First-principles data

We ran DFT-HSE06 on Ag(Zr) in monoclinic zirconium(IV) oxide (space group P2₁/c, no. 14) (charge -2, spin 1/2, about C1 symmetry, nucleus: O with 3 Zr at 2.15 to 2.23 Å and 1 Ag at 2.21 Å, 2.21 Å from the atom with the most spin) and found that its ¹⁷O A-tensor eigenvalue of smallest magnitude is -30.3 MHz, its intermediate-magnitude principal value of the ¹⁷O hyperfine tensor is -30.3 MHz, its principal component of A(¹⁷O) with the largest absolute value is -92.1 MHz and its core contribution to the ¹⁷O Fermi contact term is 17.0 MHz.